Simulation summary

At the r²SCAN+rVV10 level, BaCdSbF in P4/nmm, no. 129 (at 300 K) shows a κ<sub>ph</sub> of 2.5 W/(m·K), an isotopically pure κ<sub>ph</sub> of 2.5 W/(m·K), a κ<sub>L</sub> at 100 nm grain size of 1.7 W/(m·K), a lattice thermal diffusivity α<sub>L</sub> of 1.6 mm²/s, a C<sub>V</sub>/V of 1.57 MJ/(m³ K) and a heat-capacity-weighted relative anharmonic linewidth (% of phonon frequency) of 2.8.
According to r²SCAN, Fe<sub>3</sub>Al<sub>2</sub>Si<sub>4</sub> in Cmcm, no. 63 has a relative increase in electrical resistivity with temperature at 300 K of 0.41 % per K, a resistivity ρ at T = 77 K of 1.6 μΩ-cm, a 300 K resistivity of a 8 nm line along the most conductive of the three axes of 9.7 μΩ-cm, a current-weighted carrier mean free path ℓ (300 K) of 13 nm, a Drude relaxation time at 300 K of 26 fs and an electronic thermal conductivity from the Wiedemann–Franz law at 300 K of 40 W/(m·K).
According to r²SCAN, SrCa<sub>2</sub>WN<sub>4</sub> in Pbca, no. 61 has a mean vibrational wavenumber of the Sr sublattice of 122 cm-1, a mean vibrational wavenumber of the Ca sublattice of 217 cm-1, a mean vibrational wavenumber of the W sublattice of 203 cm-1 and a mean vibrational wavenumber of the N sublattice of 468 cm-1.
According to HSE06 + spin-orbit coupling, Na<sub>2</sub>CuAs in Cmcm, no. 63 has an intrinsic electrical conductivity divided by the relaxation time at 600 K of 2e-05 ×10¹⁸ per Ω m s and an intrinsic electrical conductivity divided by the relaxation time at 900 K of 0.0028 ×10¹⁸ per Ω m s.
At the r²SCAN+U level, ZnNiO<sub>2</sub> in R-3m, no. 166 (at 300 K) shows a 100 × F<sub>cubic</sub>/F<sub>harmonic</sub> at classical thermal displacements of 19, a percentage share of four-phonon interactions in the scattering of heat-conducting phonons of 11 and a percentage of κ<sub>lat</sub> carried by phonon coherences of 3.
According to r²SCAN, Sr<sub>2</sub>Pt<sub>2</sub>Cu in Immm, no. 71 has an a-axis resistivity at 300 K of 14 μΩ-cm, a ρ (I ∥ b) at 300 K of 8.6 μΩ-cm and a c-axis resistivity at 300 K of 22 μΩ-cm.
According to PBEsol + spin-orbit coupling, shandite-type Rh<sub>3</sub>Pb<sub>2</sub>Se<sub>2</sub> has a relative increase in electrical resistivity with temperature at 300 K of 0.35 % per K, a resistivity ρ at T = 77 K of 17 μΩ-cm, a 300 K resistivity of a 8 nm line along the most conductive of the three axes of 110 μΩ-cm, a current-weighted carrier mean free path ℓ (300 K) of 2.8 nm, a Drude relaxation time at 300 K of 7.5 fs and an electronic thermal conductivity from the Wiedemann–Franz law at 300 K of 8.6 W/(m·K).
At the r²SCAN level, rubidium closo-dodecaborate in Fm-3, no. 202 shows a high-frequency edge of the phonon DOS of 2595 cm-1, an average phonon wavenumber of 974 cm-1, a Debye temperature from the mean phonon frequency of 1869 K, a widest gap in the phonon density of states of 1450 cm-1, a vibrational zero-point energy of 181.2 meV per atom and a specific isochoric heat capacity c<sub>v</sub> at T = 298 K of 0.787 kJ/(kg K).
According to r²SCAN, PdGaF<sub>6</sub> in P-1, no. 2 has a F<sub>vib</sub>(50 K) of 55 meV per atom, a F<sub>vib</sub>(100 K) of 53 meV per atom, a F<sub>vib</sub>(200 K) of 42 meV per atom, a F<sub>vib</sub>(298 K) of 23 meV per atom, a F<sub>vib</sub>(600 K) of -74 meV per atom and a F<sub>vib</sub>(1000 K) of -259 meV per atom.
At the r²SCAN+rVV10 level, Mg5TeSe4 in I-4m2 shows a high-frequency edge of the phonon DOS of 335 cm-1, a highest zone-center longitudinal optical phonon frequency of 334 cm-1, an average phonon wavenumber of 186 cm-1, a Debye temperature from the mean phonon frequency of 356 K, a widest gap in the phonon density of states of 81 cm-1 and a vibrational zero-point energy of 34.6 meV per atom.
According to r²SCAN, PdSeO3 in Pnma has a mean vibrational wavenumber of the Pd sublattice of 186 cm-1, a mean vibrational wavenumber of the Se sublattice of 251 cm-1 and a mean vibrational wavenumber of the O sublattice of 448 cm-1.
According to HSE06, Tl6SCl4 in P4/mnc has an optical permittivity ε<sub>opt</sub> of 5.99, a real part of the refractive index of 2.45, a Δn of 0.146, a R (below E<sub>g</sub>) of 0.176 and an α<sub>el</sub> of 47.2 Å³ per formula unit.
At the r²SCAN + spin-orbit coupling level, p-type transport in PbAs<sub>2</sub>O<sub>6</sub> in P-31m, no. 162 shows a thermopower S with 1e+18 carriers/cm³ at 900 K of 670 uV/K, a thermopower S with 1e+19 carriers/cm³ at 900 K of 472 uV/K, a thermopower S with 1e+20 carriers/cm³ at 900 K of 281 uV/K and a thermopower S with 1e+21 carriers/cm³ at 900 K of 133 uV/K.
According to r²SCAN, InGa<sub>7</sub>N<sub>8</sub> in Cm, no. 8 has an elastic modulus c<sub>44</sub> of 102 GPa, an elastic modulus c<sub>55</sub> of 88.8 GPa, an elastic modulus c<sub>66</sub> of 88.4 GPa, an elastic modulus c<sub>15</sub> of 0.4 GPa, an elastic modulus c<sub>25</sub> of 0.8 GPa and an elastic modulus c<sub>35</sub> of 0.9 GPa.
According to r²SCAN, RuPdP in F-43m, no. 216 has a relative increase in electrical resistivity with temperature at 300 K of 0.38 % per K, a resistivity ρ at T = 77 K of 0.68 μΩ-cm, a 300 K resistivity of a 8 nm line along the most conductive of the three axes of 17 μΩ-cm, a current-weighted carrier mean free path ℓ (300 K) of 19 nm, a Drude relaxation time at 300 K of 23 fs and an electronic thermal conductivity from the Wiedemann–Franz law at 300 K of 140 W/(m·K).
According to r²SCAN + spin-orbit coupling, Sb<sub>2</sub>AsS<sub>2</sub> in C2/m, no. 12 (remark: The undoped crystal's own electrons and holes change the coefficient by 10 μV/K or more up to 10¹⁸ per cm³ at 600 K and up to 10¹⁹ at 900 K, and the second set's often at heavier doping and lower temperature too. Those values, of which some even have their sign reversed, hang on the gap, and on giving electrons and holes the same relaxation time. r2SCAN usually makes a gap too narrow. HSE06 gives these bands a gap of 0.59 eV) has an undoped electrical conductivity over relaxation time along the best-conducting direction at 300 K of 0.0038 ×10¹⁸ per Ω m s, an undoped electrical conductivity over relaxation time along the best-conducting direction at 600 K of 0.27 ×10¹⁸ per Ω m s, an undoped electrical conductivity over relaxation time along the best-conducting direction at 900 K of 1.4 ×10¹⁸ per Ω m s, a σ<sub>2</sub>/τ (undoped, 300 K) of 0.0012 ×10¹⁸ per Ω m s, a σ<sub>2</sub>/τ (undoped, 600 K) of 0.081 ×10¹⁸ per Ω m s and a σ<sub>2</sub>/τ (undoped, 900 K) of 0.40 ×10¹⁸ per Ω m s.
At the r²SCAN level, Co<sub>5</sub>MnSe<sub>8</sub> in F-43m, no. 216 shows an average self-force constant of Co of 193 N/m, an average self-force constant of Mn of 132 N/m and an average self-force constant of Se of 159 N/m.
At the r²SCAN level, L21 Rh<sub>2</sub>MnGe shows a mean vibrational wavenumber of the Rh sublattice of 153 cm-1, a mean vibrational wavenumber of the Mn sublattice of 226 cm-1 and a mean vibrational wavenumber of the Ge sublattice of 167 cm-1.
According to r²SCAN + spin-orbit coupling, SrAg<sub>2</sub>GeSe<sub>4</sub> in I222, no. 23 (remark: The undoped crystal's own electrons and holes change the coefficient by 10 μV/K or more up to 10¹⁹ per cm³ at 600 K and up to 10¹⁹ at 900 K, and the second set's often at heavier doping and lower temperature too. Those values hang on the gap, and on giving electrons and holes the same relaxation time. r2SCAN usually makes a gap too narrow. HSE06 gives these bands a gap of 0.73 eV) has an intrinsic charge-carrier density (n<sub>i</sub>, 300 K) of 3.9e+16 cm^-3, an intrinsic charge-carrier density (n<sub>i</sub>, 600 K) of 1.6e+18 cm^-3 and an intrinsic charge-carrier density (n<sub>i</sub>, 900 K) of 7.5e+18 cm^-3.
According to r²SCAN, cesium beryllium borate fluoride in R32, no. 155 (remark: signs depend on the cell's orientation) has a piezoelectric charge constant (d<sub>11</sub>) of 0.1 pC/N and a piezoelectric charge constant (d<sub>14</sub>) of -0.9 pC/N.
At the r²SCAN level, La<sub>3</sub>Sc<sub>5</sub>O<sub>12</sub> in Ia-3d, no. 230 shows a F<sub>vib</sub>(50 K) of 61 meV per atom, a F<sub>vib</sub>(100 K) of 59 meV per atom, a F<sub>vib</sub>(200 K) of 50 meV per atom, a F<sub>vib</sub>(298 K) of 32 meV per atom, a F<sub>vib</sub>(600 K) of -58 meV per atom and a F<sub>vib</sub>(1000 K) of -234 meV per atom.
At the r²SCAN+rVV10 and r²SCAN level, Na<sub>3</sub>Sr<sub>3</sub>GaP<sub>4</sub> in P6<sub>3</sub>mc, no. 186 (remark: signs depend on the cell's orientation) shows a piezoelectric constant e<sub>15</sub> of -0.02 C/m2, a piezoelectric constant e<sub>31</sub> of 0.19 C/m2 and a piezoelectric constant e<sub>33</sub> of -0.40 C/m2.
According to r²SCAN+rVV10, Mg<sub>4</sub>CdSe<sub>5</sub> in P3m1, no. 156 has a volume of 26.5 Å³ per atom.
At the r²SCAN level, the zirconium 3d core state in strontium zirconium oxide in P4/mbm, no. 127 (reference: zirconium, in space group 194) shows a binding energy relative to the valence band maximum of 179.07 eV, a core-level shift of 0.27 eV, an initial-state component of the XPS chemical shift of -2.02 eV and a core-level shift due to final-state effects of 2.29 eV.
According to PBEsol + spin-orbit coupling, YIrSi<sub>3</sub> in I4mm, no. 107 has a relative increase in electrical resistivity with temperature at 300 K of 0.39 % per K, a resistivity ρ at T = 77 K of 3.6 μΩ-cm, a 300 K resistivity of a 8 nm line along the most conductive of the three axes of 45 μΩ-cm, a current-weighted carrier mean free path ℓ (300 K) of 8.4 nm, a Drude relaxation time at 300 K of 12 fs and an electronic thermal conductivity from the Wiedemann–Franz law at 300 K of 27 W/(m·K).
According to r²SCAN, Co<sub>4</sub>MnS<sub>8</sub> in C2/m, no. 12 (at 300 K) (remark: metallic, and in good metals electrons carry most of the heat; the lattice part leaves out scattering by electrons, so may be too high) has a phonon thermal conductivity along the a axis of 2.6 W/(m·K), a κ<sub>L</sub> along b of 14 W/(m·K) and a lattice thermal conductivity κ<sub>l</sub> in the c direction of 9.7 W/(m·K).
According to HSE06, Ca2LuRuO6 in P21/c has an optical permittivity ε<sub>opt</sub> of 4.95, a real part of the refractive index of 2.22, a Δn of 0.038, a R (below E<sub>g</sub>) of 0.144 and an α<sub>el</sub> of 16.9 Å³ per formula unit.
At the r²SCAN level, Hf<sub>2</sub>Pd<sub>2</sub>GaBi in I-42d, no. 122 shows a highest longitudinal-optic (LO) polar mode frequency of 206 cm-1.
At the r²SCAN + spin-orbit coupling level, p-type transport in TeSe in P1, no. 1 (remark: The undoped crystal's own electrons and holes change the coefficient by 10 μV/K or more up to 10¹⁸ per cm³ at 600 K and up to 10¹⁹ at 900 K, and the second set's often at heavier doping and lower temperature too. Those values hang on the gap, and on giving electrons and holes the same relaxation time. r2SCAN usually makes a gap too narrow. HSE06 gives these bands a gap of 0.86 eV) shows a thermopower S with 1e+18 carriers/cm³ at 600 K of 569 uV/K, a thermopower S with 1e+19 carriers/cm³ at 600 K of 413 uV/K, a thermopower S with 1e+20 carriers/cm³ at 600 K of 237 uV/K and a thermopower S with 1e+21 carriers/cm³ at 600 K of 89 uV/K.
According to r²SCAN and HSE06, MgP3O9 in Cc has an optical permittivity ε<sub>opt</sub> of 4.21, a vibrational part of the static dielectric constant of 6.21, a real part of the refractive index of 2.05, a Δn of 1.190, a R (below E<sub>g</sub>) of 0.119 and an α<sub>el</sub> of 20.4 Å³ per formula unit.
At the r²SCAN level, SrGaSbO<sub>5</sub> in C2/c, no. 15 shows a mean vibrational wavenumber of the Sr sublattice of 140 cm-1, a mean vibrational wavenumber of the Ga sublattice of 254 cm-1, a mean vibrational wavenumber of the Sb sublattice of 247 cm-1 and a mean vibrational wavenumber of the O sublattice of 456 cm-1.
At the HSE06 + spin-orbit coupling level, conduction electrons in SrAgAlF<sub>6</sub> in P-31c, no. 163 shows a thermopower S with 1e+18 carriers/cm³ at 900 K of -569 uV/K, a thermopower S with 1e+19 carriers/cm³ at 900 K of -372 uV/K and a thermopower S with 1e+20 carriers/cm³ at 900 K of -187 uV/K.